First-principles data

The reaction O-GaCl2* + H2O → O-GaCl(OH)* + HCl (co-reactant's ligand exchange; following O-H* + GaCl3 → O-GaCl2* + HCl; the grafted Ga is bonded to one O and one OH of the surface) on α-cristobalite SiO2(101) with a single-silanol density of 4.9 nm⁻² (1.63 nm² surface cell) was studied in r2SCAN+rVV10, where its saddle-point distance R(H···Cl) of the bond formed in the reaction equals 1.73 Å, its saddle-point distance R(Ga···O) of the bond formed in the reaction equals 1.92 Å, its saddle-point distance R(O···H) of the bond broken in the reaction equals 1.07 Å and its saddle-point distance R(Ga···Cl) of the bond broken in the reaction equals 3.08 Å.